Simulation summary

When the reaction O-H* + O-Ta(NtBu)(NEt2)2* → (O)2Ta(NtBu)(NEt2)* + HNEt2 (later ligand exchange; following O-H* + Ta(NtBu)(NEt2)3 → O-Ta(NtBu)(NEt2)2* + HNEt2; the grafted Ta is bonded to one O and two OH of the surface) on hydroxylated α-Al2O3(0001), with 15.3 bridging OH per nm² (1.37 nm² cell) is calculated with rev-vdW-DF2//r2SCAN+rVV10 (remark: not checked against measurements), the reaction energy ΔE with the products at infinite separation is 1.72 eV, the reaction energy to the separated products, at the best site found is 0.15 eV, the energy change to the adsorbed products, before desorption is -0.04 eV and the desorption energy of the gas-phase product is 1.76 eV.
We ran DD-PBE0 on HSE06 geometries on Mg-site vanadium in magnesium oxide (charge +1, spin 1, about D4h symmetry, nucleus: V with 6 O at 2.02 to 2.08 Å, part of the defect and with the most spin) (remark: transition-metal guests' couplings missed their lab check; the orbital term is left out, and may be large) and found that its Fermi contact contribution to the ⁵¹V hyperfine coupling is -135 MHz and its axial anisotropy (A_∥ − A_iso)/2 of the ⁵¹V hyperfine tensor is 54.4 MHz.
We ran ωB97M-V/SMD//B3LYP-D4 on the aqueous cleavage of the Si-O bond of SiF3-OSi(CH3)3 (a cluster model of a silylated oxide or low-k film) by water (in neat water with 3 additional explicit waters, associative route) (remark: this method missed its lab check) and found that its Gibbs free energy of association of the separated reactants into the reactant complex at 25 °C is 27.7 kJ mol⁻¹, its relative free energy ΔG of the adduct IM1 at 25 °C (separated reactants taken as zero) is 20.9 kJ mol⁻¹, its relative Gibbs energy of the adduct INT2 (25 °C, separated reactants as zero) is 23.7 kJ mol⁻¹, its free energy of adduct intermediate IM3 with respect to the isolated reactants at 25 °C is 26.7 kJ mol⁻¹ and its Gibbs free energy of the fourth transition state (Si-O bond cleavage) relative to the separated reactants at 25 °C is 41.1 kJ mol⁻¹.
When a free-standing wire, 0.63 nm across and running along [110], of Os2Al3 (No. 139) (10 atoms/cell, cell formula Al6Os4) is calculated with DFT-r2SCAN (remark: magnetic here, unlike the bulk, perhaps spuriously), the mean bond-length relaxation (d_relaxed − d_ideal)/d_ideal from the ideal cut is 0.2 % and the largest center-to-center distance between atoms across the nanowire is 5.6 Å.
We ran PBE0-D3(BJ)/SMD//B3LYP-D4 on HF-mediated Ti–O bond scission in the TiO2 model cluster Ti(OH)3-OTi(OH)3 in water (no further explicit waters, etchant at 1 mol/L, an alternative to the lowest path found, a path on which the metal first binds the new group) (remark: this method missed its lab check; the metal has fewer neighbors than in many solids, so may react far more easily than its film; the metal may hold too few waters; ωB97M-V's barriers on metals are below measured ones; forms with a further bridge, which can be much lower, were left out) and found that its Gibbs energy of activation at 25 °C taken as the largest increase from the reactants or any preceding minimum is 69.3 kJ mol⁻¹.
We ran harmonic transition-state theory on optB88-vdW//rev-vdW-DF2 on CHC(O)CCHO* + O* → CC(O)CCHO* + OH* on Ir(100) (remark: the same calculation in rev-vdW-DF2 missed its lab check on barriers; a lower minimum lies just before the saddle) and found that its 200 °C forward rate constant per site at unit coverages, log10(k/s⁻¹) is 6.0, its 300 °C forward rate constant per site at unit coverages, log10(k/s⁻¹) is 7.2 and its 400 °C forward rate constant per site at unit coverages, log10(k/s⁻¹) is 8.0.
When O-site C in ordered Hf0.5Zr0.5O2 (No. 7) (O site, 2 Hf + 2 Zr neighbours at a mean 2.19 Å, net moment 0 μB at charge +2 and 1 μB at charge +1, metastable form at charge +1) is calculated with DFT-r2SCAN (remark: it has rearranged away from the named sites; one charge is never the lowest (negative U); the host also self-traps holes; such barriers missed their lab check, and real ones can be far lower), the classical activation energy for hole capture at charge +1, from the CC diagram is 1.95 eV.
We ran DLPNO-CCSD(T)/CBS//B3LYP-D4 plus ωB97M-V/SMD solvation on the reaction SiH2(SiH3)-SiH3 + F⁻ (Si-Si cleavage, aqueous, Si cluster model) (2 added explicit waters, c(etchant) = 1 mol/L, along the associative path) (remark: this method missed its lab check) and found that its Gibbs free energy of association of the separated reactants into the reactant complex at 25 °C is 32.0 kJ mol⁻¹, its Gibbs free energy change at 25 °C from the separated reactants to transition state 1 (Si-F bond-forming step) is 56.2 kJ mol⁻¹, its relative free energy ΔG of the adduct IM1 at 25 °C (separated reactants taken as zero) is 47.6 kJ mol⁻¹, its Gibbs energy of the 2nd intermediate with respect to the infinitely separated reactants at 25 °C (bond ruptured, new group attached to the centre) is 86.9 kJ mol⁻¹, its third transition-state free energy at 25 °C for silicon–oxygen bond formation with hydrogen transfer, referenced to infinitely separated reactants is 91.3 kJ mol⁻¹ and its ΔG(separated reactants → product complex) at 25 °C is -32.0 kJ mol⁻¹.
We ran binary-encounter-Bethe (BEB) theory on G0W0 levels//ωB97X-D3(BJ) on gaseous AlMe(OSiH3) (name: methyl(siloxo)aluminium) (remark: not checked against measurements) and found that its electron-impact ionisation rate coefficient for Maxwellian electrons at kT = 2 eV is 5.1e-16 m³/s, its electron-impact ionisation rate coefficient for Maxwellian electrons at kT = 3 eV is 3.4e-15 m³/s, its electron-impact ionisation rate coefficient for Maxwellian electrons at kT = 5 eV is 2e-14 m³/s and its electron-impact ionisation rate coefficient for Maxwellian electrons at kT = 10 eV is 9.4e-14 m³/s.
We ran TASK on an O vacancy near the interface of a SiO2 layer on the polar faces of Al0.25Ga0.75N (a-SiO2, 1.0 Å from interface 1 on metal-polar Al0.25Ga0.75N(0001)) (remark: one site in one model; a metastable level in HSE06; includes a wider rearrangement of the stack; the same calculation in HSE06 missed its lab check) and found that its +2/+1 CTL relative to the Al0.25Ga0.75N VBM is 2.21 eV.
When CH3 adsorbed on Mo(321) already carrying 3.6 N(CH3)2 adsorbates per square nanometre (periodic surface cell of 1.11 square nanometres) is calculated with rev-vdW-DF2, the Bader net charge Q_ads is -0.57 e, the adsorbate-induced work function change is -0.08 eV and the harmonic ν_max of the adsorbate is 2793 cm⁻¹.
When gaseous Fe(C2Me2)(CO)4⁺ (doublet, cation of: (2-butyne)tetracarbonyliron) is calculated with ωB97X-D3(BJ), the shortest Fe–C bond length (central atom to ligand) is 1.868 Å, the maximum Fe–C distance (central atom to ligand) is 2.362 Å, the minimum bond angle θ(C–Fe–C) is 91 deg, the largest ∠C–Fe–C is 172 deg, the smallest C-Fe-C2Me2 angle is 87 degrees and the largest C-Fe-C2Me2 angle is 157 degrees.
When solid Pr(phen)(S2CNEt2)3 (molecular solid crystallizing in P21/c, primitive cell containing 4 formula units) is calculated with PBE0-D4//rev-vdW-DF2 (remark: the same calculation in rev-vdW-DF2 missed its lab check on differences between like compounds), the ΔE_sub (static, no vibrations) is 243.2 kJ mol⁻¹, the sublimation enthalpy at 298 K from the static energy with a −2RT correction is 238.2 kJ mol⁻¹ and the ΔE_disp (D4 part of the static sublimation energy) is 224.9 kJ mol⁻¹.
When ZrCl4* + AlI2* → AlClI2* + ZrCl3* on the Al-terminated D023 ZrAl3(110) surface is calculated with optB88-vdW//rev-vdW-DF2 (remark: this method puts whole depositions too far uphill), the ΔE of reaction with adsorbates at infinite separation is 0.56 eV.
We ran DFT-HSE06 on polar orthorhombic (Pca21) ZrO2 with Ce on 12.5% of the cation sites, with the dopants filling adjacent cation planes in turn, normal to the polar phase's a axis (stress-free, Zr28Ce4O64 cell) and found that its mean static relative permittivity at constant strain is 27.6, its static dielectric constant along the long a axis at fixed strain is 22.6, its ε_22^S (static) is 28.9 and its static dielectric tensor component ε_33 at fixed strain, with 3 along the polar axis c is 31.1.
When CH3C(CH)O* dissociation into CH3CO* and CH* on Pt(111) is calculated with harmonic transition-state theory on optB88-vdW//rev-vdW-DF2 (remark: the same calculation in rev-vdW-DF2 missed its lab check on barriers), the log10 k_fwd (s⁻¹) at 200 °C is 3.8, the log10 k_fwd (s⁻¹) at 300 °C is 5.4, the log10 k_fwd (s⁻¹) at 400 °C is 6.5 and the log10 of the reverse rate constant in s⁻¹ at 300 °C, per site at unit coverages is -0.2.
We ran ωB97M-V/SMD//B3LYP-D4 with no outer waters on the uncharged aqueous species [Cu(C2H4NO2)(H2O)] (distorted T-shaped, singlet, ligand bound by 1 O on N and 1 carbonyl O, protonated at amide N; ligand, in any protonation state: acetohydroxamate) and found that its Wiberg bond order from Cu to the ligand's O on N is 0.23, its Wiberg bond order of the Cu–O bond to the ligand's carbonyl group is 0.07 and its Wiberg index of the copper–water bond is 0.18.
We ran PBEsol on rescaled r2SCAN geometries on a substrate-free layer, 1.08 nm thick, parallel to the (0001) plane of osmium (No. 194) (5 atomic layers thick, top surface covered by an ordered fluorine overlayer at 7.7 atoms nm⁻²) (remark: this method missed its lab check on elements' work functions) and found that its average work function of the top and bottom surfaces is 6.13 eV.
When GaAs:Pb (F-43m, [Pb] = 1.4×10²¹ cm⁻³, 6.25% of the Ga sublattice) (neutral impurities periodically arranged on sites of -43m symmetry, cell dimensions from r2SCAN for the undoped crystal) is calculated with DFT-r2SCAN (remark: not checked against measurements), the mean Pb nearest-neighbour bond length is 2.725 Å, the distance of Pb from the ideal lattice position is 0.00 Å, the total magnetization per dopant atom is 0.68 Bohr magnetons and the average first-shell distance around the replaced atom in the undoped lattice is 2.454 Å.
When Hf-site Sn complexed with Hf-site Ta in m-hafnium oxide (total magnetic moment 0 μB for q = +1 and 1 μB for q = 0, metastable configuration at q = 0) is calculated with DD-r2SCAN (remark: one charge is never the lowest (negative U); the host also self-traps holes; such values missed their lab check), the emission FWHM at 0 K for hole capture in charge state 0 is 0.53 eV.
We ran HSE06 on r2SCAN geometries on a Zn atom (bonded to 4 O at 1.93 to 2.26 Å) in amorphous ternary oxide containing indium and zinc in a mole ratio of 1 to 3 (pristine, quenched model 5) (remark: such values missed their lab check; a learned potential made the glass) and found that its ⁶⁷Zn quadrupolar coupling constant C_Q is 36.4 MHz.
When an O atom (bonded to 3 In and 1 Zn at 2.04 to 2.45 Å) in amorphous ternary oxide containing indium and zinc in a mole ratio of 5 to 1 (pristine, quenched model 4) is calculated with DFT-r2SCAN (remark: such values missed their lab check; a learned potential made the glass), the ¹⁷O NMR quadrupolar coupling parameter C_Q is 4.34 MHz and the electric field gradient asymmetry parameter is 0.16.
When an O atom (bonded to 4 In at 2.12 to 2.38 Å) in In2O3 with an amorphous structure (pristine, quenched model 5) is calculated with HSE06 on r2SCAN geometries (remark: such values missed their lab check; a learned potential made the glass), the ¹⁷O NMR quadrupolar coupling parameter C_Q is -2.06 MHz.
When Si solute at the CSL-matched Ir(111)‖Ti(0001) interface (area per solute 1.02 nm², surface cell ratio 16:13, relative rotation 13.9°, residual Ti strain 2.7% / 2.7%) is calculated with DFT-r2SCAN (remark: not checked against measurements; an idealized interface, with no sites tried inside the Ti; the interface's composition is only metastable; a lower structure may exist; the conductor would break within itself first), the fracture-surface segregation energy of a solute in Ir, from a bulk substitutional site to the Ir fracture surface, negative if bound is -0.94 eV.